Relaxed structures from a DFT study of Sn at the coincidence interface of Ru(0001) with Ta-terminated WC-type TaN(0001)

They can include metastable forms and reference structures, such as a clean host or a free molecule. Learned potentials proposed many of the starting structures, and made any amorphous part.

A slab (N39Ru95SnTa52), relaxed in r2SCAN with the first 42 atoms held:
187
Lattice="10.8172 0 0 -5.4086 9.368 0 0 0 34.49" pbc="T T F"
N 2.883 0.714 13.628
N 8.751 2.142 13.628
N 0.848 2.871 13.631
N 4.58 6.51 13.628
N -3.352 7.194 13.631
N 2.492 8.67 13.631
N 5.404 9.367 13.605
N 5.805 1.44 13.663
N 3.747 3.616 13.663
N 6.661 4.31 13.663
N -1.231 5.018 13.668
N 1.672 5.795 13.668
N -0.453 7.921 13.668
Ta 4.495 0.215 15.116
Ta 7.492 1 15.118
Ta -0.374 1.65 15.082
Ta 2.523 2.375 15.118
Ta 5.404 3.122 15.115
Ta 8.376 3.787 15.116
Ta 0.52 4.523 15.118
Ta 3.342 5.363 15.116
Ta 6.198 5.991 15.118
Ta -1.757 6.651 15.118
Ta 1.225 7.56 15.118
Ta 4.16 8.221 15.082
Ta -3.798 8.863 15.082
Ru 4.09 2.314 17.349
Ru 6.762 2.387 17.349
Ru 5.362 4.665 17.349
Ru 2.726 0.024 17.378
Ru 1.235 2.34 17.374
Ru 9.427 2.351 17.378
Ru 2.607 4.584 17.386
Ru -2.748 4.813 17.386
Ru 4.06 6.991 17.378
Ru -4.005 7.124 17.374
Ru 0.128 9.337 17.386
Ru 2.757 9.27 17.374
Ru 5.404 9.367 17.368
Ru -0.106 4.707 17.526
Ru 1.378 6.925 17.526
Ru -1.285 7.102 17.526
Ta 4.573 0.239 6.505
Ta 7.483 0.96 6.504
Ta -0.42 1.682 6.5
Ta 2.493 2.402 6.504
Ta 5.405 3.122 6.507
Ta 8.317 3.843 6.505
Ta 0.412 4.564 6.506
Ta 3.324 5.283 6.505
Ta 6.237 6.003 6.504
Ta -1.667 6.724 6.506
Ta 1.243 7.445 6.506
Ta 4.156 8.165 6.5
Ta -3.747 8.886 6.5
N 10.813 -0.001 7.963
N 2.909 0.721 7.968
N 5.819 1.441 7.972
N 8.732 2.162 7.968
N 0.829 2.884 7.968
N 3.741 3.603 7.972
N 6.653 4.322 7.972
N -1.252 5.043 7.972
N 1.66 5.765 7.972
N 4.573 6.484 7.968
N -3.331 7.203 7.968
N -0.421 7.926 7.972
N 2.49 8.647 7.968
Ta 4.571 0.24 9.365
Ta 7.483 0.96 9.362
Ta -0.419 1.681 9.356
Ta 2.493 2.403 9.362
Ta 5.405 3.122 9.367
Ta 8.318 3.841 9.365
Ta 0.413 4.564 9.366
Ta 3.325 5.285 9.365
Ta 6.238 6.003 9.362
Ta -1.668 6.723 9.366
Ta 1.242 7.446 9.366
Ta 4.155 8.167 9.356
Ta -3.748 8.886 9.356
N 10.813 -0.001 10.786
N 2.908 0.721 10.797
N 5.817 1.44 10.806
N 8.732 2.16 10.797
N 0.832 2.886 10.798
N 3.742 3.606 10.806
N 6.655 4.32 10.806
N -1.249 5.042 10.807
N 1.66 5.768 10.807
N 4.574 6.484 10.797
N -3.33 7.2 10.798
N -0.424 7.924 10.807
N 2.486 8.648 10.798
Ta 4.564 0.237 12.241
Ta 7.479 0.96 12.236
Ta -0.416 1.681 12.221
Ta 2.495 2.406 12.236
Ta 5.404 3.122 12.245
Ta 8.324 3.836 12.241
Ta 0.42 4.567 12.245
Ta 3.326 5.293 12.241
Ta 6.24 6 12.236
Ta -1.669 6.717 12.245
Ta 1.237 7.451 12.245
Ta 4.154 8.169 12.221
Ta -3.75 8.883 12.221
Ru 1.35 0.784 19.499
Ru 4.093 0.777 19.543
Ru 6.779 0.803 19.533
Ru 9.457 0.783 19.502
Ru 2.705 3.091 19.534
Ru 5.405 3.124 19.512
Ru 8.09 3.161 19.528
Ru 4.026 5.43 19.523
Ru 6.728 5.475 19.536
Ru -2.698 7.829 19.546
Ru 2.714 7.787 19.546
Ru 5.404 7.803 19.499
Ru -0.027 3.121 19.55
Ru 1.341 5.42 19.599
Ru -1.392 5.495 19.599
Ru 0.035 7.824 19.596
Ru 2.705 0.01 21.639
Ru 8.121 0.003 21.636
Ru 10.813 0.001 21.618
Ru 4.058 2.338 21.641
Ru 9.452 2.34 21.642
Ru 5.401 4.681 21.638
Ru 4.062 7.018 21.641
Ru 6.754 7.033 21.637
Ru 5.419 0.016 21.652
Ru 1.346 2.334 21.651
Ru 6.759 2.348 21.653
Ru -0.016 4.677 21.68
Ru 2.706 4.664 21.651
Ru 8.09 4.687 21.655
Ru -1.354 7.041 21.69
Ru 1.36 7.018 21.674
Ru 1.347 0.778 23.796
Ru 4.055 0.779 23.819
Ru 6.762 0.784 23.803
Ru 9.465 0.782 23.794
Ru 0 3.115 23.809
Ru 2.699 3.119 23.803
Ru 5.406 3.124 23.791
Ru 8.106 3.123 23.81
Ru -1.36 5.471 23.813
Ru 1.351 5.462 23.803
Ru 4.051 5.466 23.802
Ru 6.753 5.469 23.803
Ru -2.712 7.813 23.8
Ru -0.001 7.813 23.803
Ru 2.707 7.808 23.8
Ru 5.403 7.809 23.796
Ru 2.706 0.005 25.916
Ru 5.401 0.006 25.916
Ru 8.115 0 25.935
Ru 10.812 0.001 25.938
Ru 4.056 2.34 25.91
Ru 9.461 2.343 25.938
Ru -0.005 4.683 25.941
Ru 2.7 4.685 25.938
Ru 5.408 4.683 25.937
Ru 8.11 4.681 25.939
Ru 1.352 7.024 25.941
Ru 4.055 7.026 25.941
Ru 6.758 7.027 25.936
Ru 1.353 2.339 25.957
Ru 6.753 2.341 25.956
Ru -1.356 7.034 25.961
Ru 1.266 0.781 28.008
Ru 6.84 0.778 28.008
Ru 9.462 0.79 27.976
Ru 0.011 3.115 27.99
Ru 8.091 3.115 27.995
Ru 2.661 3.197 28.011
Ru 5.448 3.196 28.009
Ru -1.358 5.485 27.991
Ru 1.342 5.458 27.977
Ru 4.056 5.451 27.981
Ru 6.768 5.46 27.979
Ru -2.75 7.738 28.008
Ru 0.04 7.738 28.008
Ru 2.694 7.813 27.98
Ru 5.415 7.812 27.982
Sn 4.052 0.783 28.44

A slab (N39Ru95SnTa52), relaxed in r2SCAN with the first 42 atoms held:
187
Lattice="10.8172 0 0 -5.4086 9.368 0 0 0 34.49" pbc="T T F"
N 2.883 0.714 13.628
N 8.751 2.142 13.628
N 0.848 2.871 13.631
N 4.58 6.51 13.628
N -3.352 7.194 13.631
N 2.492 8.67 13.631
N 5.404 9.367 13.605
N 5.805 1.44 13.663
N 3.747 3.616 13.663
N 6.661 4.31 13.663
N -1.231 5.018 13.668
N 1.672 5.795 13.668
N -0.453 7.921 13.668
Ta 4.495 0.215 15.116
Ta 7.492 1 15.118
Ta -0.374 1.65 15.082
Ta 2.523 2.375 15.118
Ta 5.404 3.122 15.115
Ta 8.376 3.787 15.116
Ta 0.52 4.523 15.118
Ta 3.342 5.363 15.116
Ta 6.198 5.991 15.118
Ta -1.757 6.651 15.118
Ta 1.225 7.56 15.118
Ta 4.16 8.221 15.082
Ta -3.798 8.863 15.082
Ru 4.09 2.314 17.349
Ru 6.762 2.387 17.349
Ru 5.362 4.665 17.349
Ru 2.726 0.024 17.378
Ru 1.235 2.34 17.374
Ru 9.427 2.351 17.378
Ru 2.607 4.584 17.386
Ru -2.748 4.813 17.386
Ru 4.06 6.991 17.378
Ru -4.005 7.124 17.374
Ru 0.128 9.337 17.386
Ru 2.757 9.27 17.374
Ru 5.404 9.367 17.368
Ru -0.106 4.707 17.526
Ru 1.378 6.925 17.526
Ru -1.285 7.102 17.526
Sn 2.903 6.961 4.196
Ta 4.561 0.234 6.503
Ta 7.483 0.974 6.506
Ta -0.409 1.691 6.5
Ta 2.504 2.395 6.502
Ta 5.408 3.108 6.507
Ta 8.317 3.842 6.503
Ta 0.401 4.556 6.508
Ta 3.337 5.247 6.507
Ta 6.251 5.997 6.506
Ta -1.681 6.729 6.506
Ta 1.206 7.453 6.507
Ta 4.182 8.194 6.501
Ta -3.746 8.9 6.498
N 0.009 0.011 7.963
N 2.909 0.721 7.969
N 5.822 1.445 7.97
N 8.729 2.163 7.965
N 0.825 2.884 7.966
N 3.745 3.587 7.971
N 6.656 4.323 7.969
N -1.251 5.039 7.969
N 1.656 5.761 7.959
N 4.579 6.482 7.954
N -3.329 7.199 7.966
N -0.437 7.931 7.972
N 2.489 8.653 7.955
Ta 4.571 0.24 9.367
Ta 7.483 0.961 9.363
Ta -0.42 1.683 9.358
Ta 2.493 2.403 9.364
Ta 5.406 3.122 9.37
Ta 8.318 3.841 9.368
Ta 0.413 4.564 9.367
Ta 3.325 5.285 9.363
Ta 6.238 6.002 9.363
Ta -1.668 6.722 9.369
Ta 1.242 7.447 9.363
Ta 4.156 8.167 9.353
Ta -3.747 8.886 9.358
N 2.908 0.721 10.796
N 5.817 1.44 10.806
N 8.732 2.16 10.797
N 0.832 2.887 10.797
N 3.742 3.606 10.805
N 6.655 4.32 10.806
N -1.249 5.041 10.807
N 1.661 5.769 10.804
N 4.573 6.484 10.794
N -3.33 7.199 10.797
N -0.423 7.924 10.806
N 2.487 8.647 10.795
N 5.404 9.367 10.785
Ta 4.564 0.237 12.241
Ta 7.479 0.96 12.237
Ta -0.416 1.681 12.222
Ta 2.495 2.407 12.237
Ta 5.405 3.122 12.246
Ta 8.324 3.836 12.242
Ta 0.42 4.567 12.246
Ta 3.326 5.293 12.24
Ta 6.24 6 12.237
Ta -1.669 6.717 12.246
Ta 1.237 7.451 12.245
Ta 4.154 8.169 12.22
Ta -3.75 8.883 12.221
Ru 1.35 0.783 19.5
Ru 4.093 0.777 19.541
Ru 6.779 0.803 19.534
Ru 9.457 0.783 19.499
Ru 2.705 3.091 19.534
Ru 5.403 3.123 19.512
Ru 8.09 3.162 19.527
Ru 4.025 5.43 19.526
Ru 6.727 5.476 19.533
Ru -2.699 7.83 19.546
Ru 2.712 7.788 19.549
Ru 5.404 7.804 19.501
Ru -0.027 3.121 19.55
Ru 1.341 5.42 19.596
Ru -1.393 5.496 19.599
Ru 0.035 7.824 19.596
Ru 2.703 0.01 21.639
Ru 8.119 0.003 21.638
Ru 10.813 0.001 21.619
Ru 4.057 2.339 21.641
Ru 9.451 2.341 21.64
Ru 5.4 4.683 21.639
Ru 4.062 7.019 21.638
Ru 6.753 7.034 21.638
Ru 5.419 0.017 21.652
Ru 1.346 2.334 21.652
Ru 6.759 2.349 21.654
Ru -0.017 4.679 21.677
Ru 2.706 4.665 21.651
Ru 8.089 4.688 21.652
Ru -1.355 7.043 21.691
Ru 1.359 7.019 21.675
Ru 1.353 0.775 23.797
Ru 4.055 0.781 23.812
Ru 6.755 0.78 23.806
Ru 9.465 0.785 23.79
Ru -0.003 3.118 23.804
Ru 2.706 3.117 23.805
Ru 5.398 3.123 23.794
Ru 8.109 3.126 23.805
Ru -1.361 5.468 23.808
Ru 1.35 5.462 23.799
Ru 4.05 5.462 23.801
Ru 6.755 5.47 23.799
Ru -2.714 7.821 23.801
Ru 0 7.82 23.805
Ru 2.701 7.813 23.8
Ru 5.407 7.813 23.796
Ru 2.738 0.026 25.949
Ru 8.122 0 25.937
Ru 10.805 -0.001 25.939
Ru -1.356 2.348 25.939
Ru 1.353 2.339 25.942
Ru 4.056 2.301 25.947
Ru 6.751 2.343 25.941
Ru -2.703 4.681 25.939
Ru -0.007 4.682 25.942
Ru 2.7 4.695 25.939
Ru 5.409 4.693 25.937
Ru -1.357 7.037 25.947
Ru 1.357 7.02 25.942
Ru 4.055 7.028 25.914
Ru 6.751 7.023 25.937
Ru 5.369 0.027 25.951
Ru 1.317 0.758 27.963
Ru 6.791 0.757 27.962
Ru 9.463 0.784 27.974
Ru -0.016 3.13 27.992
Ru 8.116 3.131 27.995
Ru 2.709 3.166 27.962
Ru 5.4 3.167 27.962
Ru -1.357 5.458 27.991
Ru 1.35 5.463 27.974
Ru 4.059 5.477 27.976
Ru 6.761 5.465 27.975
Ru -2.744 7.794 27.961
Ru 0.037 7.795 27.96
Ru 2.715 7.802 27.974
Ru 5.396 7.799 27.976
